Computed values

compound; case; method; remark; stiffened longitudinal acoustic velocity along c [km s⁻¹]
wurtzite ZnS alloyed with Ca at 4.17% of the cation sites; stress-free, one quasi-random Zn46Ca2S48 cell; HSE06; not checked against measurements; 5.74
wurtzite Zn0.67Mg0.33O with Se on 4.17% of the anion sites; stress-free, one quasi-random Zn32Mg16O46Se2 cell; HSE06; not checked against measurements; 6.65
wurtzite GaN with Ca on 8.33% of the cation sites and Si on 8.33% of the cation sites; (0001) film at 0% biaxial strain, one quasi-random Ga40Ca4Si4N48 cell; r2SCAN; not checked against measurements; 7.88
wz-GaN:Be,Ge with 12.5% Be and 12.5% Ge as percentages of all cation sites; stress-free, one quasi-random Ga36Be6Ge6N48 cell; r2SCAN+rVV10; not checked against measurements; 8.25